Calculated properties

formula & space group & case & functional & remark & result \\
\hline
monoclinic hafnium oxide & P2_1/c, No. 14 & In_Hf–F_O, charge -1, spin 1/2, on the O site with 3 Hf at a mean 2.08 Å, about C1 symmetry, nucleus: In with 6 O at 2.16 to 2.41 Å and 1 F at 2.28 Å, part of the defect and with the most spin & HSE06 hybrid DFT & this charge is never the stable one & Voronoi spin population of the atom 0.414 electrons; spin-up minus spin-down s occupation in the atom's PAW sphere 0.426 electrons; net p-electron spin within the atom's projector augmented-wave sphere 0.021 electrons; N_d↑ − N_d↓ in the atom's PAW sphere 0.002 electrons \\
4H-silicon carbide & - & defect pair of a vanadium substitutional on silicon and a gallium substitutional on silicon, 4H polytype, charge -1, spin 1/2, on the hexagonal site of Si and the quasi-cubic site of Si, about Cs symmetry, nucleus: Si with 4 C at 1.85 to 1.90 Å, 3.11 Å from the atom with the most spin, mean of 2 alike & r2SCAN on HSE06 geometries & - & Voronoi spin population of the atom 0.010 electrons \\
silicon & - & Se_Si–Pt_Si, charge +1, spin 1/2, about C1 symmetry, nucleus: Si with 4 Si at 2.35 to 2.36 Å, 3.87 Å from the atom with the most spin & DD-PBE0 on HSE06 geometries & sensitive to the k-mesh & Voronoi spin population of the atom 0.045 electrons \\